First-principles data

We ran r2SCAN on HSE06 geometries on Be substituting for Al in alpha-alumina (R-3c) (charge 0, spin 1/2, about C1 symmetry, nucleus: Al with 6 O at 1.82 to 1.97 Å, 1.87 Å from the atom with the most spin) (remark: the isotropic part lacks core polarization) and found that its ²⁷Al Fermi contact coupling A_iso is -23.0 MHz and its axial part b of the aluminum-27 hyperfine interaction (A∥ = A_iso + 2b) is 0.93 MHz.
When a complex of Ca substituting for Al and Ca substituting for Al in aluminum nitride (AlN) (charge -1, spin 1/2, about Cs symmetry, nucleus: Al with 4 N at 1.84 to 1.91 Å, 2.99 Å from the atom with the most spin) is calculated with HSE06 hybrid DFT (remark: the isotropic part lacks core polarization), the ²⁷Al Fermi contact coupling A_iso is 0.50 MHz and the axial part b of the aluminum-27 hyperfine interaction (A∥ = A_iso + 2b) is 0.47 MHz.